| Compound | Symmetry | Functional | Magnetic moment per atom [Bohr magnetons per atom] |
|---|---|---|---|
| Mn₄SiO₇TeBr₂ | P2₁/m, monoclinic | r²SCAN+U+rVV10 | 0.00 |
| Cr5O12 | Pbcn | r²SCAN+U | 0.00 |
| Ba2La2Cu2Ti2O11 | P4/mmm | r²SCAN | 0.00 |
| PdNb2S6 | C2/m | r²SCAN+rVV10 | 0.00 |
| Ta₂ThBaO₈ | I4̄, tetragonal | r²SCAN | 0.00 |
| delafossite CuCoO2 | R-3m | r²SCAN | 0.00 |
| UO2(SeO3) | P21/m | GGA-PBE | 0.00 |
| CrCoO₄ | I4̄, tetragonal | r²SCAN+U | 0.00 |